DFT results

CdCl₂(0001) on top of KNO₃(11-20) | r2SCAN+rVV10 | work of interfacial separation: 0.149 J/m2 | closest atomic contact across the interface: 3.01 angstrom | interfacial dipole: -0.0660 eV
interface of Ba₀.₅Pb₀.₅TiO₃ with NaTaO₃ (substrate: SrTiO₃(001)) | a dielectric-dependent hybrid with spin–orbit coupling | VBO (first layer − the second layer): 1.39 eV | calculated band gap of the first layer: 2.46 eV | calculated band gap of the second layer: 4.45 eV
CuInS₂(101) with a KLaTe₂(10-14) overlayer | r2SCAN+rVV10 with HSE06 band edges | VBO (film − the substrate): -0.296 eV | CBO (film − the substrate): 0.475 eV
Cu₃Sn(001) on top of body-centered cubic W(100) | r2SCAN+rVV10 | work of interfacial separation: 3.96 J/m2 | closest atomic contact across the interface: 2.56 angstrom | contact potential difference Φ(film) − Φ(substrate): 0.260 eV
MgPdF₆(0001) on top of SiO₂(101) [I-42d] | r2SCAN+rVV10 | work of interfacial separation: 0.340 J/m2 | closest atomic contact across the interface: 1.58 angstrom
Ag(110) on top of La₄O₄Se₃(110) | r2SCAN+rVV10 | closest atomic contact across the interface: 2.16 angstrom | interfacial dipole: 0.450 eV
interface of SrSnO₃ with BiGaO₃ (substrate: KSbO₃(001)) | a dielectric-dependent hybrid with spin–orbit coupling | VBO (first layer − the second layer): -1.68 eV | calculated band gap of the first layer: 4.49 eV | calculated band gap of the second layer: 3.01 eV
BaAgP(10-12) on top of As₂Se₃(010) | r2SCAN+rVV10 | work of interfacial separation: 0.932 J/m2 | closest atomic contact across the interface: 2.35 angstrom | interfacial dipole: -1.72 eV
TiCrC2 [P63/mmc] | r²SCAN | density: 5.65 g/cm3 | formation energy with respect to competing phases: 60 meV atom⁻¹ | cohesive energy (E_coh): 6.28 eV atom⁻¹ | density of states at the Fermi level: 0.08 per eV per atom
interface of In₀.₅Al₀.₁₈₇₅Ga₀.₃₁₂₅P with Al₀.₈₁₂₅Ga₀.₁₈₇₅P₀.₇₅Sb₀.₂₅ (substrate: GaAs(001)) | HSE06 with spin–orbit coupling | CBO (second layer − the first layer): -0.297 eV | VBO (first layer − the second layer): -0.336 eV | calculated band gap of the first layer: 2.16 eV | calculated band gap of the second layer: 1.53 eV
interface of AgNbO₃ with BaZr₀.₅Ti₀.₅O₃ (substrate: PbHf₀.₇₅Ge₀.₂₅O₃(001)) | a dielectric-dependent hybrid with spin–orbit coupling (remark: this method failed a lab check: barrier for electrons) | CBO (second layer − the first layer): 0.963 eV
Co₂B(101) on top of Cu(100), lattice match 2 | r2SCAN+rVV10 | work of interfacial separation: 3.72 J/m2 | closest atomic contact across the interface: 2.06 angstrom | contact potential difference Φ(film) − Φ(substrate): -0.150 eV
MoSe₂(0001) with a LuN(100) overlayer | r2SCAN+rVV10 with HSE06 band edges | VBO (film − the substrate): 0.690 eV | CBO (film − the substrate): 0.353 eV
monolayer CdCl₂ stacked on monolayer GaGeTe | HSE06 with r2SCAN's spin-orbit shift | calculated band gap of the bottom layer: 1.58 eV | calculated band gap of the top layer: 5.39 eV
interface of AlAsSb (Sb content 12.5%) with ZnSe (substrate: GaAs(110)) | HSE06 with spin–orbit coupling | VBO (first layer − the second layer): 0.843 eV | calculated band gap of the first layer: 1.60 eV | calculated band gap of the second layer: 2.32 eV
NiGeTeO₆ [P-31c] | r2SCAN+U | volume per atom: 10.6 Å³/atom
RuSi(110) on top of SiGe(110) | r2SCAN+rVV10 | work of interfacial separation: 2.82 J/m2 | closest atomic contact across the interface: 2.34 angstrom | interfacial dipole: 0.320 eV
CdTe(110) with a Sc₂O₂S(0001) overlayer, lattice match 3 | r2SCAN+rVV10 with HSE06 band edges | VBO (film − the substrate): -0.798 eV | CBO (film − the substrate): 1.15 eV
P-421m BaS3(001) on Fm-3m SrPo(100) | r2SCAN+rVV10 with HSE06 band edges | VBO (film − the substrate): -2.36 eV | CBO (film − the substrate): -1.40 eV
monoclinic BiVO₄(010) with a SiO₂(110) [I-42d] overlayer | r2SCAN+rVV10 with HSE06 band edges | VBO (film − the substrate): -1.72 eV | CBO (film − the substrate): 2.97 eV
PbS(100) on top of AgBr(100), lattice match 2 | r2SCAN+rVV10 | work of interfacial separation: 0.530 J/m2 | closest atomic contact across the interface: 2.62 angstrom | interfacial dipole: -1.06 eV
ZrSe2 on PbI2 | HSE06 with r2SCAN's spin-orbit shift | calculated band gap of the bottom layer: 2.54 eV | calculated band gap of the top layer: 1.08 eV
1L-HfSe₂/TiN(110) interface | r2SCAN+rVV10 with HSE06 band edges (remark: this method failed a lab check: a barrier's change between two contacts, against spectra) | n-type Schottky barrier: 0.147 eV | p-type Schottky barrier: 0.989 eV
BaGeO₃(001) with a CaAl₄O₇(100) overlayer | r2SCAN+rVV10 with HSE06 band edges | VBO (film − the substrate): 0.0398 eV | CBO (film − the substrate): 0.414 eV
Ti₃B₄(001) on top of Ru(0001) | r2SCAN+rVV10 | work of interfacial separation: 4.22 J/m2 | closest atomic contact across the interface: 2.40 angstrom | contact potential difference Φ(film) − Φ(substrate): -1.39 eV
TiSi₂(111) [Fddd] on top of Ti₅Si₄(001) | r2SCAN+rVV10 | work of interfacial separation: 3.15 J/m2 | closest atomic contact across the interface: 2.25 angstrom | contact potential difference Φ(film) − Φ(substrate): 0.572 eV
TiNiSn(110) with a cubic GeTe(110) overlayer, lattice match 3 | r2SCAN+rVV10 with HSE06 band edges | VBO (film − the substrate): 0.540 eV | CBO (film − the substrate): 0.226 eV
zinc blende gallium nitride | HSE06 with spin-orbit coupling where it matters, at 300 K | electron density-of-states effective mass (HSE06): 0.20 m_e
YScO3 [Pnma] | r²SCAN | work of adhesion at the interface with Ag(001) calculated with the r2SCAN functional: 0.59 J/m2 | γ_int with Ag(001) (r2SCAN): 1.84 J/m2 | r2SCAN wetting ratio with Ag(001): 0.30
MgGeN₂(010) with a MoSe₂(0001) overlayer | r2SCAN+rVV10 with HSE06 band edges | VBO (film − the substrate): 1.14 eV | CBO (film − the substrate): -1.63 eV
P63mc CdBr2(0001) [4H polytype] on P-3m1 MgBr2(0001) | r2SCAN+rVV10 | work of interfacial separation: 0.212 J/m2 | closest atomic contact across the interface: 3.92 angstrom | interfacial dipole: 0.0442 eV
V(110)–MgO(001) interface | r2SCAN+rVV10 with HSE06 band edges | n-type Schottky barrier: 2.43 eV